Within DFT (PBE), GeSn (F-43m) is found to have a mean atomic volume of 29.9 A^3/atom.